- Co2ZrEr in #38: DFT (PBEsol) V/N 16.9 A^3/atom